First-principles data

According to AM05, monoclinic Ba₂O₉V₃ [P2₁] has a maximum local spin moment of 0.911 μB.
According to optB86b-vdW+U, MnPd2O6 [P-31m] has a maximum local spin moment of 3.114 μB.
At the r²SCAN+D3(BJ) level, the point defect Te_Br in tetragonal BrIO₂Y₂ [P4mm] (site fraction 1/4) (remark: doubtful: differences from other cells or methods may come from unequal k-meshes, smearings or other settings) shows a maximum local spin moment of 0.645 μB.
According to LDA+U, monoclinic CuF₆NiSr [C2] has a maximum local spin moment of 1.761 μB.